formula, system, theory, remark, surface energy [J/m²], measured
silver (001) surface, film thickness 12.2 Å, EAM (force field), -, 0.7, Ag (Fm-3m): mean surface energy 1.14 J/m² (crystal-vapour)
Heusler TiRu2Al (110) surface, film thickness 6.4 Å, DFT (r2SCAN), doubtful: it includes the strain energy of another functional's geometry, 2.5, -